compound	space group	system	theory	remark	result
LuAl	Pbcm	r2SCAN structure, axes c < a < b	PBEsol + Boltzmann transport with a constant mean free path	the same calculation in r2SCAN missed its lab check; the mean Hall coefficient's sign depends on the scattering that is assumed	apparent carrier density from the size of the mean Hall coefficient at 295 K 30.9 ×10²² cm⁻³; Hall mobility at 295 K per nm of mean free path 0.0964 cm²/(V s)
Ca₃Ir₄Si₄	I-43m	r2SCAN structure	PBEsol + Boltzmann transport with a constant mean free path	the same calculation in r2SCAN missed its lab check	apparent carrier density from the size of the mean Hall coefficient at 295 K 3.28 ×10²² cm⁻³; Hall mobility at 295 K per nm of mean free path 0.567 cm²/(V s)
LiPd	P-6m2	r2SCAN structure	r2SCAN+SOC + Boltzmann transport with a constant mean free path	the same calculation in r2SCAN missed its lab check; so anisotropic that a polycrystal's value can lie far from the mean	apparent carrier density from the size of the mean Hall coefficient at 295 K 3.55 ×10²² cm⁻³; Hall mobility at 295 K per nm of mean free path 1.47 cm²/(V s)
LaNiAsO	P4/nmm	r2SCAN structure	HSE06 + Boltzmann transport with a constant mean free path	the same calculation in r2SCAN missed its lab check; the mean Hall coefficient's sign depends on the scattering that is assumed; so anisotropic that a polycrystal's value can lie far from the mean; numerically unsure, as it hardly conducts in one direction	apparent carrier density from the size of the mean Hall coefficient at 295 K 18.5 ×10²² cm⁻³
La₂Sn₅	Cmmm	r2SCAN structure, axes a < c < b	r2SCAN+SOC + Boltzmann transport with a constant mean free path	the same calculation in r2SCAN missed its lab check; so anisotropic that a polycrystal's value can lie far from the mean	apparent carrier density from the size of the mean Hall coefficient at 295 K 1.03 ×10²² cm⁻³; Hall mobility at 295 K per nm of mean free path 1.97 cm²/(V s)
Hf2Ni2Sn	P4/mbm	r2SCAN structure	r2SCAN + Boltzmann transport with a constant mean free path	this method missed its lab check; so anisotropic that a polycrystal's value can lie far from the mean	apparent carrier density from the size of the mean Hall coefficient at 295 K 1.66 ×10²² cm⁻³; Hall mobility at 295 K per nm of mean free path 2.21 cm²/(V s)
Nb2AlC MAX phase	P63/mmc	r2SCAN structure	r2SCAN + Boltzmann transport with a constant mean free path	this method missed its lab check; so anisotropic that a polycrystal's value can lie far from the mean	apparent carrier density from the size of the mean Hall coefficient at 295 K 2.45 ×10²² cm⁻³; Hall mobility at 295 K per nm of mean free path 1.91 cm²/(V s)
Y₂Ni₂Sn	Immm	r2SCAN structure, axes a < b < c	PBEsol + Boltzmann transport with a constant mean free path	the same calculation in r2SCAN missed its lab check	apparent carrier density from the size of the mean Hall coefficient at 295 K 3.31 ×10²² cm⁻³; Hall mobility at 295 K per nm of mean free path 1.24 cm²/(V s)
LaZn4	Cmcm	r2SCAN structure, axes c < a < b	PBEsol + Boltzmann transport with a constant mean free path	the same calculation in r2SCAN missed its lab check	apparent carrier density from the size of the mean Hall coefficient at 295 K 5.66 ×10²² cm⁻³; Hall mobility at 295 K per nm of mean free path 0.676 cm²/(V s)
ScRh₃C	Pm-3m	r2SCAN structure	PBEsol + Boltzmann transport with a constant mean free path	the same calculation in r2SCAN missed its lab check; its Fermi surface is small, so slight doping could change this greatly	apparent carrier density from the size of the mean Hall coefficient at 295 K 0.321 ×10²² cm⁻³; Hall mobility at 295 K per nm of mean free path 1.23 cm²/(V s)
C15 LaPt₂	Fd-3m	r2SCAN structure	HSE06 + Boltzmann transport with a constant mean free path	the same calculation in r2SCAN missed its lab check	apparent carrier density from the size of the mean Hall coefficient at 295 K 0.302 ×10²² cm⁻³; Hall mobility at 295 K per nm of mean free path 7.57 cm²/(V s)
B2 ScRu	Pm-3m	r2SCAN structure	r2SCAN + Boltzmann transport with a constant mean free path	this method missed its lab check	apparent carrier density from the size of the mean Hall coefficient at 295 K 6.90 ×10²² cm⁻³; Hall mobility at 295 K per nm of mean free path 1.39 cm²/(V s)
TiIrGe	Pnma	r2SCAN structure, axes b < a < c	r2SCAN + Boltzmann transport with a constant mean free path	this method missed its lab check; the bands' parts of the mean Hall coefficient nearly cancel, so unequal scattering could change even its sign	apparent carrier density from the size of the mean Hall coefficient at 295 K 12.4 ×10²² cm⁻³; Hall mobility at 295 K per nm of mean free path 0.296 cm²/(V s)
Nb₅Sb₄	I4/m	r2SCAN structure	r2SCAN+SOC + Boltzmann transport with a constant mean free path	the same calculation in r2SCAN missed its lab check	apparent carrier density from the size of the mean Hall coefficient at 295 K 1.04 ×10²² cm⁻³; Hall mobility at 295 K per nm of mean free path 2.28 cm²/(V s)
Au3In2	P-3m1	r2SCAN structure	PBEsol + Boltzmann transport with a constant mean free path	the same calculation in r2SCAN missed its lab check; the lattice has imaginary phonons at 295 K in one or more functionals	apparent carrier density from the size of the mean Hall coefficient at 295 K 9.74 ×10²² cm⁻³; Hall mobility at 295 K per nm of mean free path 0.515 cm²/(V s)
Lu₂Au₂In	P4/mbm	r2SCAN structure	r2SCAN + Boltzmann transport with a constant mean free path	this method missed its lab check; the bands' parts of the mean Hall coefficient nearly cancel, so unequal scattering could change even its sign; so anisotropic that a polycrystal's value can lie far from the mean	apparent carrier density from the size of the mean Hall coefficient at 295 K 8.20 ×10²² cm⁻³; Hall mobility at 295 K per nm of mean free path 0.481 cm²/(V s)
Pd₃Tl₂Se₂	R-3m	r2SCAN structure	LAK + Boltzmann transport with a constant mean free path	the same calculation in r2SCAN missed its lab check	apparent carrier density from the size of the mean Hall coefficient at 295 K 4.55 ×10²² cm⁻³; Hall mobility at 295 K per nm of mean free path 0.573 cm²/(V s)
Ba₃Ge₂N₂	P2₁/m	r2SCAN structure, axes b < a < c	r2SCAN+SOC + Boltzmann transport with a constant mean free path	the same calculation in r2SCAN missed its lab check; without dispersion, so weakly bound layers or chains may lie too far apart; so anisotropic that a polycrystal's value can lie far from the mean; numerically unsure, as it hardly conducts in one direction	apparent carrier density from the size of the mean Hall coefficient at 295 K 0.976 ×10²² cm⁻³
Al2NiSc	Cmcm	r2SCAN structure, axes a < c < b	HSE06 + Boltzmann transport with a constant mean free path	the same calculation in r2SCAN missed its lab check; so anisotropic that a polycrystal's value can lie far from the mean	apparent carrier density from the size of the mean Hall coefficient at 295 K 2.79 ×10²² cm⁻³; Hall mobility at 295 K per nm of mean free path 1.41 cm²/(V s)
CaPd₂Si₂	I4/mmm	r2SCAN structure	PBEsol + Boltzmann transport with a constant mean free path	the same calculation in r2SCAN missed its lab check	apparent carrier density from the size of the mean Hall coefficient at 295 K 14.8 ×10²² cm⁻³; Hall mobility at 295 K per nm of mean free path 0.381 cm²/(V s)
Ta₃Ru₅B₂	P4/mbm	r2SCAN structure	PBEsol + Boltzmann transport with a constant mean free path	the same calculation in r2SCAN missed its lab check; so anisotropic that a polycrystal's value can lie far from the mean	apparent carrier density from the size of the mean Hall coefficient at 295 K 0.190 ×10²² cm⁻³
Bi₂Nb₃S₆	P6₃/mcm	r2SCAN structure	LAK + Boltzmann transport with a constant mean free path	the same calculation in r2SCAN missed its lab check	apparent carrier density from the size of the mean Hall coefficient at 295 K 0.451 ×10²² cm⁻³; Hall mobility at 295 K per nm of mean free path 4.11 cm²/(V s)
Mg₃TiNi₂	Fd-3m	r2SCAN structure	r2SCAN + Boltzmann transport with a constant mean free path	this method missed its lab check	apparent carrier density from the size of the mean Hall coefficient at 295 K 2.24 ×10²² cm⁻³; Hall mobility at 295 K per nm of mean free path 1.23 cm²/(V s)
CaIn	I4/mmm	r2SCAN structure	HSE06 + Boltzmann transport with a constant mean free path	the same calculation in r2SCAN missed its lab check; so anisotropic that a polycrystal's value can lie far from the mean	apparent carrier density from the size of the mean Hall coefficient at 295 K 1.71 ×10²² cm⁻³; Hall mobility at 295 K per nm of mean free path 1.79 cm²/(V s)
Zr6PtSb2	P-62m	r2SCAN structure	HSE06 + Boltzmann transport with a constant mean free path	the same calculation in r2SCAN missed its lab check; so anisotropic that a polycrystal's value can lie far from the mean	apparent carrier density from the size of the mean Hall coefficient at 295 K 0.416 ×10²² cm⁻³
Y5S7	C2/m	r2SCAN structure, axes b < c < a	r2SCAN + Boltzmann transport with a constant mean free path	this method missed its lab check; so anisotropic that a polycrystal's value can lie far from the mean	apparent carrier density from the size of the mean Hall coefficient at 295 K 1.70 ×10²² cm⁻³; Hall mobility at 295 K per nm of mean free path 0.574 cm²/(V s)
MgIr₃Si₇	R-3c	r2SCAN structure	r2SCAN+SOC + Boltzmann transport with a constant mean free path	the same calculation in r2SCAN missed its lab check	apparent carrier density from the size of the mean Hall coefficient at 295 K 0.857 ×10²² cm⁻³; Hall mobility at 295 K per nm of mean free path 2.57 cm²/(V s)
BaPb3	R-3m	r2SCAN structure	LAK + Boltzmann transport with a constant mean free path	the same calculation in r2SCAN missed its lab check; so anisotropic that a polycrystal's value can lie far from the mean	apparent carrier density from the size of the mean Hall coefficient at 295 K 1.28 ×10²² cm⁻³; Hall mobility at 295 K per nm of mean free path 2.25 cm²/(V s)
Ag₂BiO₃	Pnna	r2SCAN structure, axes a < b < c	r2SCAN+SOC + Boltzmann transport with a constant mean free path	the same calculation in r2SCAN missed its lab check; its Fermi surface is small, so slight doping could change this greatly; so anisotropic that a polycrystal's value can lie far from the mean	apparent carrier density from the size of the mean Hall coefficient at 295 K 0.0414 ×10²² cm⁻³; Hall mobility at 295 K per nm of mean free path 7.43 cm²/(V s)
Ru₃Al₂B₂	Cmmm	r2SCAN structure, axes c < a < b	r2SCAN+SOC + Boltzmann transport with a constant mean free path	the same calculation in r2SCAN missed its lab check	apparent carrier density from the size of the mean Hall coefficient at 295 K 13.5 ×10²² cm⁻³; Hall mobility at 295 K per nm of mean free path 0.313 cm²/(V s)
B2 PdAl	Pm-3m	r2SCAN structure	PBEsol + Boltzmann transport with a constant mean free path	the same calculation in r2SCAN missed its lab check	apparent carrier density from the size of the mean Hall coefficient at 295 K 9.68 ×10²² cm⁻³; Hall mobility at 295 K per nm of mean free path 0.799 cm²/(V s)
Li₄Sr₃Sb₄	Immm	r2SCAN structure, axes a < b < c	PBEsol + Boltzmann transport with a constant mean free path	the same calculation in r2SCAN missed its lab check; without dispersion, so weakly bound layers or chains may lie too far apart; so anisotropic that a polycrystal's value can lie far from the mean	apparent carrier density from the size of the mean Hall coefficient at 295 K 0.0956 ×10²² cm⁻³; Hall mobility at 295 K per nm of mean free path 7.43 cm²/(V s)